| formula | system | theory | remark | result |
|---|---|---|---|---|
| AlN(10-10), with one NH2 on each top Al and one H on each top N | Al atom (in C3H10AlN2O; bonded to O and N, and to 3 N of the surface) of the adsorbed product of the step N-AlMe(OiPr)* + N2H4 → N-Al(OiPr)(NHNH2)* + CH4 (earlier: AlMe2(OiPr) monomer binds at N-H and loses Me as CH4), coverage 1.08 per nm² | r2SCAN ΔSCF on r2SCAN+rVV10 geometries | its lab check passed, but had no case like this; the product may have lower forms | core-level Al 2p3/2 binding-energy shift (relative to the substrate's own line) 0.23 eV; initial-state part of the Al 2p3/2 shift (relative to the substrate's own line) -0.17 eV; final-state (screening) part of the Al 2p3/2 shift (relative to the substrate's own line) 0.40 eV |
| bare α-Al2O3(0001) | surface Al atom (bonded to 3 O, and to Cl of the adsorbate; 0.3 Å above the adsorbate-free surface's top heavy atom; one of 3 alike) beside intact adsorbed NbCl5, coverage 0.73 per nm² | PBEsol ΔSCF on r2SCAN+rVV10 geometries | its lab check passed, but had no case like this; at best metastable, as a reacted form is lower | core-level Al 2p3/2 binding-energy shift (relative to the substrate's own line) 0.24 eV |